First-principles data

We ran MACE-MPA-0 (machine-learned potential) on the Ca-Ni-Sn compound CaNiSn3 in I4mm and found that its elastic modulus C11 is 81.98 GPa, its elastic modulus C12 is 39.18 GPa, its elastic modulus C13 is 48.61 GPa, its elastic modulus C33 is 86.30 GPa and its elastic modulus C44 is -0.72 GPa. When sodium rubidium sulfide (NaRbS) in P4_2/mmc is calculated with GGA-PBEsol (remark: doubtful: the cell is unstable against strain in DFT), the elastic modulus C11 is 32.22 GPa, the elastic modulus C12 is 20.37 GPa, the elastic modulus C13 is 12.57 GPa, the elastic modulus C33 is 36.51 GPa and the elastic modulus C44 is -7.24 GPa. When the Ti-Pd-Pt-In compound TiPdPtIn in F-43m is calculated with PET-OMat-S (machine-learned potential), the elastic modulus C11 is 145.6 GPa, the elastic modulus C12 is 157.9 GPa and the elastic modulus C44 is 54.07 GPa. When rubidium sodium oxide (RbNaO) in F-43m is calculated with LDA (remark: doubtful: the cell is unstable against strain in DFT), the elastic modulus C11 is 77.58 GPa, the elastic modulus C12 is 20.21 GPa and the elastic modulus C44 is -17.92 GPa.